First-principles data

Crystal; Symmetry; Method; Result
Fe3GaO4F4; Pm; r2SCAN+U; "shear modulus G 59 GPa; elastic modulus 158 GPa"
LiBaMgSbTe; Pnma; HSE06+D3; calculated Eg 1.4 eV